| Compound | Space group | Case | Method | Remark | Result |
|---|---|---|---|---|---|
| Ti-W-Ru-Co compound TiWRuCo | P4mm, tetragonal | - | DFT-PBE | - | c-axis unscreened plasma energy 3.918 eV; ρ × λ (directional average) 9.846 10⁻¹⁶ Ω m²; bulk resistivity × MFP, basal plane 9.005 10⁻¹⁶ Ω m²; ρ0λ along c 12.11 10⁻¹⁶ Ω m² |
| Fe-Co-Mn compound Fe2CoMn | R-3m, rhombohedral | - | DFT-PBEsol | doubtful | c-axis unscreened plasma energy 4.996 eV; ρ × λ (directional average) 4.594 10⁻¹⁶ Ω m²; bulk resistivity × MFP, basal plane 3.827 10⁻¹⁶ Ω m²; ρ0λ along c 7.668 10⁻¹⁶ Ω m² |
| Ni-Rh-Co compound NiRhCo2 | P3m1, trigonal | at the lattice parameters of RuRhCo2 | DFT-PBEsol | - | c-axis unscreened plasma energy 4.450 eV; ρ × λ (directional average) 7.065 10⁻¹⁶ Ω m²; bulk resistivity × MFP, basal plane 6.166 10⁻¹⁶ Ω m²; ρ0λ along c 9.970 10⁻¹⁶ Ω m² |
| RhCo3 | P-6m2 | - | DFT-PBE | - | c-axis unscreened plasma energy 5.317 eV; ρ × λ (directional average) 6.701 10⁻¹⁶ Ω m²; bulk resistivity × MFP, basal plane 6.618 10⁻¹⁶ Ω m²; ρ0λ along c 6.874 10⁻¹⁶ Ω m² |
| Rh-Co compound RhCo | P3m1, trigonal | - | DFT-PBEsol | - | c-axis unscreened plasma energy 4.358 eV; ρ × λ (directional average) 6.189 10⁻¹⁶ Ω m²; bulk resistivity × MFP, basal plane 5.254 10⁻¹⁶ Ω m²; ρ0λ along c 9.604 10⁻¹⁶ Ω m² |
| titanium aluminum antimonide TiAlSb2 | P-4m2, tetragonal | - | DFT-PBE | - | c-axis unscreened plasma energy 1.430 eV; ρ × λ (directional average) 36.46 10⁻¹⁶ Ω m²; bulk resistivity × MFP, basal plane 32.34 10⁻¹⁶ Ω m²; ρ0λ along c 48.95 10⁻¹⁶ Ω m² |
| Ru2CoCuAl2 | P4/mmm | - | DFT-PBE | doubtful | c-axis unscreened plasma energy 3.331 eV |
| Au-Co-In compound Au2CoIn | P3m1, trigonal | - | DFT-PBEsol | - | c-axis unscreened plasma energy 5.207 eV; ρ × λ (directional average) 13.25 10⁻¹⁶ Ω m²; bulk resistivity × MFP, basal plane 13.20 10⁻¹⁶ Ω m²; ρ0λ along c 13.36 10⁻¹⁶ Ω m² |
| Co-Pt-Ni compound CoPtNi | P3m1, trigonal | - | DFT-PBEsol | - | c-axis unscreened plasma energy 5.438 eV; ρ × λ (directional average) 5.926 10⁻¹⁶ Ω m²; bulk resistivity × MFP, basal plane 4.995 10⁻¹⁶ Ω m²; ρ0λ along c 9.453 10⁻¹⁶ Ω m² |
| Cr-Fe-Co compound CrFe2Co | I4/mmm, tetragonal | - | DFT-PBEsol | doubtful | c-axis unscreened plasma energy 5.129 eV; ρ × λ (directional average) 6.073 10⁻¹⁶ Ω m²; bulk resistivity × MFP, basal plane 6.106 10⁻¹⁶ Ω m²; ρ0λ along c 6.008 10⁻¹⁶ Ω m² |
| Ni-Ag-Cu compound NiAgCu2 | R-3m, rhombohedral | - | DFT-PBEsol | - | c-axis unscreened plasma energy 5.975 eV; ρ × λ (directional average) 8.071 10⁻¹⁶ Ω m²; bulk resistivity × MFP, basal plane 7.266 10⁻¹⁶ Ω m²; ρ0λ along c 10.37 10⁻¹⁶ Ω m² |
| Co-Ag-Cu compound CoAgCu2 | R-3m, rhombohedral | - | DFT-PBEsol | - | c-axis unscreened plasma energy 6.285 eV; ρ × λ (directional average) 8.313 10⁻¹⁶ Ω m²; bulk resistivity × MFP, basal plane 7.673 10⁻¹⁶ Ω m²; ρ0λ along c 9.974 10⁻¹⁶ Ω m² |
| Pt-Ni compound PtNi | R-3m, rhombohedral | at the lattice parameters of PtCu | DFT-PBEsol | - | c-axis unscreened plasma energy 5.865 eV; ρ × λ (directional average) 5.076 10⁻¹⁶ Ω m²; bulk resistivity × MFP, basal plane 4.713 10⁻¹⁶ Ω m²; ρ0λ along c 5.999 10⁻¹⁶ Ω m² |
| CHfN2Nb2 | I4mm, tetragonal | - | DFT-PBE | doubtful | c-axis unscreened plasma energy 1.786 eV; ρ0λ along c 106.5 10⁻¹⁶ Ω m² |
| Ag-Mo compound AgMo3 | P4/mmm, tetragonal | - | DFT-PBEsol | doubtful | c-axis unscreened plasma energy 3.533 eV |
| Co-Pd-Ni compound CoPdNi2 | I4/mmm, tetragonal | - | DFT-PBE | - | c-axis unscreened plasma energy 5.672 eV; ρ × λ (directional average) 6.245 10⁻¹⁶ Ω m²; bulk resistivity × MFP, basal plane 5.803 10⁻¹⁶ Ω m²; ρ0λ along c 7.368 10⁻¹⁶ Ω m² |
| FeMnNi2 | P3m1 | on the lattice of FePtNi2 | DFT-PBE | - | c-axis unscreened plasma energy 3.992 eV; ρ × λ (directional average) 9.928 10⁻¹⁶ Ω m²; bulk resistivity × MFP, basal plane 8.059 10⁻¹⁶ Ω m²; ρ0λ along c 18.51 10⁻¹⁶ Ω m² |
| Fe-Pt-Ni compound Fe2PtNi | I4/mmm, tetragonal | at the lattice parameters of Fe2CoNi | DFT-PBEsol | - | c-axis unscreened plasma energy 5.421 eV; ρ × λ (directional average) 8.105 10⁻¹⁶ Ω m²; bulk resistivity × MFP, basal plane 7.767 10⁻¹⁶ Ω m²; ρ0λ along c 8.875 10⁻¹⁶ Ω m² |
| Ta-Ru-Co-Al compound TaRuCoAl | P4mm, tetragonal | - | DFT-PBEsol | doubtful | c-axis unscreened plasma energy 1.923 eV |